Simulation summary

With rev-vdW-DF2, we obtain for the reaction Ru(PhEt)(chd)* → Ru(chd)* + PhEt* on Ru(10-15) precovered with 1.2 PhEt per nm² (1.69 nm² cell, PhEt: ethylbenzene, chd: 1,3-cyclohexadiene) (remark: the saddle has no imaginary mode on a rigid slab) a Ru–C distance in the transition state, breaking bond of 3.30 angstrom, a net atomic Bader charges summed over the adsorbate in the transition state of -0.79 e and a ZPVE correction to the forward barrier height of -0.01 eV.